DFT results

1. AlGaB2N4 (Cm): DFT (PBEsol) (remark: doubtful) CBM effective mass 0.73 m0
2. NbZr3O8 (Pmm2): MACE-MPA-0 (machine-learned potential) mean atomic volume 11.5 Å^3/atom